{"formula": "B4 MgSe", "case": "(10-10) surface plane, 18.3 Å thick film", "xc": "GGA-PBEsol", "surface formation energy [J/m2]": 0.47}
{"formula": "PtPdSi", "sg": "P31m", "case": "neutral Si vacancy (next to 6 Pd and 3 Pt), 27-atom cell, from the pure elements", "xc": "DFT-LDA", "remark": "doubtful: it includes the strain energy of another functional's geometry", "formation energy [eV]": 3.75}
{"formula": "1T-SnSe2", "sg": "P-3m1", "xc": "DFT-LDA", "calculated energy separation between the highest filled and lowest empty states [eV]": 0.155}
{"formula": "LuSc3Au4Sn4", "sg": "P-43m", "xc": "GGA-PBE", "transverse sound velocity vt of the polycrystalline aggregate [km s⁻¹]": 2.161, "elastic-constant Debye temperature TD [K]": 250.8}
{"formula": "β-GaN", "case": "(110) surface plane, 6.4 Å thick film", "experimental value": "GaN (P63mc): electron affinity = 4.1 eV", "xc": "DFT-LDA", "conduction band minimum below the vacuum level [eV]": 4.46}
{"formula": "rock salt NaF", "xc": "GGA-PBE", "Γ-point frequency of the computational cell's topmost phonon branch [cm⁻¹]": 277.0}
{"formula": "wurtzite ZnS", "case": "(10-10) surface plane, 9.7 Å thick film", "experimental value": "bulk ZnS (2H, P63mc): band gap = 3.91 eV (2 K, gap at Gamma)", "xc": "HSE", "calculated direct band gap [eV]": 3.651}
{"formula": "MoPt2Si3", "sg": "Pmc21", "case": "neutral Pt vacancy (5-fold site), 24-atom cell, from the pure elements", "xc": "r²SCAN", "formation energy [eV]": 2.63}
{"formula": "ZrTa2C3", "sg": "P-3m1", "case": "(10-10) surface, 5.5 Å film", "xc": "PET-OMat-S (machine-learned potential)", "surface formation energy [J/m2]": 3.33}
{"formula": "CrTi2N3", "sg": "P-3m1", "case": "(10-10) surface plane, 10.3 Å thick film", "xc": "GGA-PBEsol", "surface formation energy [J/m2]": 2.78}
{"formula": "zinc blende HgSe", "case": "(110) surface plane, 10.9 Å thick film", "experimental value": "HgSe (F-43m): ionisation energy = 5.8 eV (photoelectric threshold)", "xc": "HSE", "ionization potential [eV]": 5.72}
{"formula": "ZrSSe", "sg": "P3m1", "case": "sheet, 3 layers thick", "xc": "rev-vdW-DF2", "nearest-neighbor distance averaged over all atoms [Å]": 2.609, "thickness t measured between outermost atomic centres [Å]": 15.07, "mean layer spacing [Å]": 6.019}
{"formula": "wurtzite CdS", "sg": "P63mc", "experimental value": "band gap = 2.42 eV (wurtzite, at Γ)", "xc": "DFT-LDA", "calculated direct band gap [eV]": 0.793}
{"formula": "HgNa2O2", "sg": "I4/mmm", "case": "(110) surface plane, 7.4 Å thick film", "xc": "vdW-DF-cx", "conduction band minimum below the vacuum level [eV]": 2.58}
{"formula": "Al8Pd4Th", "sg": "C2/m", "case": "neutral vacant aluminum site (10-fold site), simulation box of 26 atoms", "xc": "r²SCAN", "DOS within ~0.4 eV of EF [states/eV per atom]": 0.336}
{"formula": "antifluorite K2S", "case": "(111) surface plane, 12.5 Å thick film", "xc": "MACE-MPA-0 (machine-learned potential)", "surface formation energy [J/m2]": 0.19}